## C5H13Cl3N2Zn (P21), at 8 GPa
optB88-vdW results
calculated lowest direct bandgap: 5.818 eV

## CdPb3Zn4Se8 (P3m1)
DFT (PBEsol) results
calculated lowest direct bandgap: 0.644 eV

## hexagonal SrNiO3, under 9 GPa pressure
evGW@r²SCAN results
calculated lowest direct bandgap: 4.114 eV
median optical transition energy: 6.488 eV

## BaBi2Sc2S7 (R32)
hybrid DFT (HSE06) results
calculated lowest direct bandgap: 3.492 eV

## BaCaHf2O6 (Amm2)
DFT (r2SCAN) results
calculated lowest direct bandgap: 4.626 eV

## AgYS2O8 (C2/m)
hybrid DFT (HSE06) results
calculated lowest direct bandgap: 5.717 eV
median optical transition energy: 13.45 eV

## C6H7NS3 (P2_1/m)
rVV10 results
calculated lowest direct bandgap: 1.206 eV

## C6H10Cl4N4Pt (P-1)
r²SCAN+rVV10 results
calculated lowest direct bandgap: 2.694 eV